Calculated properties

| formula | space group | system | method | result |
|---|---|---|---|---|
| Ga₇AlTe₃Se₅ | No. 156 | (0001) plane strained biaxially by +1.5%, remaining dimensions unchanged | MACE-MPA-0+D3(BJ) (machine-learned potential) | total energy per atom referenced to zero strain 3.496 meV/atom; mean in-plane stress (negative in compression) 1.371 GPa |
| SiBi₄Se₇ | No. 164 | (0001) plane strained biaxially by -4.5%, remaining dimensions unchanged | rVV10 | total energy per atom referenced to zero strain 42.76 meV/atom; mean in-plane stress (negative in compression) -5.868 GPa |
| Y₅S₆ | No. 12 | [010]–[001] shear strain: +2.25% | PET-OMat-S (machine-learned potential) | total energy per atom referenced to zero strain 1.578 meV/atom; stress in shear 0.987 GPa |
| orthorhombic SiS₂ | - | -1% strain applied along the [001] axis | rev-vdW-DF2 | total energy per atom referenced to zero strain 1.066 meV/atom; uniaxial stress (tension positive) -1.262 GPa |
| W₅Mo₇ | No. 10 | +1% (001) biaxial strain | PET-OMat-S (machine-learned potential) | total energy per atom referenced to zero strain 4.419 meV/atom; mean in-plane stress (negative in compression) 4.396 GPa |
| GdNi₂P₂ | No. 139 | [100] axis strained by +1.6%, remaining dimensions unchanged | MACE-MPA-0 (machine-learned potential) | total energy per atom referenced to zero strain 3.044 meV/atom; uniaxial stress (tension positive) 4.166 GPa |
| Ga₃AlN₄ | No. 156 | +1.6% strain applied along the [0001] axis | GFN1-xTB (tight binding) | total energy per atom referenced to zero strain 1.779 meV/atom; uniaxial stress (tension positive) 2.737 GPa |
| Mg2ZnCoF8 | P-1 | +1.12% shear strain between [100] and [001] | PET-OMat-S (machine-learned potential) | total energy per atom referenced to zero strain 0.318 meV/atom; stress in shear 0.771 GPa |